Computed values

When a Na substitutional in diamond (C) (charge -1, spin 1, about C2v symmetry, nucleus: C with 3 C at 1.47 to 1.48 Å and 1 Na at 1.87 Å, with the most spin, mean of 2 alike) is calculated with PBEsol on HSE06 geometries (remark: not a gapped ground state in this method), the ¹³C Fermi contact term a is 18.7 MHz, the ¹³C anisotropic hyperfine parameter b (A∥ = a + 2b) is 25.5 MHz and the Voronoi spin population of the atom is 0.405 electrons.

When C on O's site next to Sn on Hf's site in monoclinic HfO2 (P21/c) (charge +1, spin 1/2, on the O site with 3 Hf at a mean 2.08 Å, about C1 symmetry, nucleus: C with 1 O at 1.41 Å, 1 Sn at 2.14 Å and 2 Hf at 2.31 to 2.33 Å, part of the defect and with the most spin) is calculated with HSE06 (remark: this charge is never the stable one), the ¹³C Fermi contact term a is 96.1 MHz, the ¹³C anisotropic hyperfine parameter b (A∥ = a + 2b) is 63.7 MHz, the Voronoi spin population of the atom is 0.688 electrons, the Ns↑ − Ns↓ in the atom's PAW sphere is 0.025 electrons and the p-projected spin magnetization within the atom's PAW sphere is 0.346 electrons.

When the O interstitial neighboring substitutional Be on the Si site in 4H-SiC (4H polytype, charge -1, spin 1/2, on the quasi-cubic site of Si, about Cs symmetry, nucleus: C with 1 O at 1.36 Å and 2 Si at 1.81 Å, with the most spin) is calculated with PBEsol on HSE06 geometries, the ¹³C Fermi contact term a is 52.7 MHz, the ¹³C anisotropic hyperfine parameter b (A∥ = a + 2b) is 59.5 MHz and the Voronoi spin population of the atom is 0.599 electrons.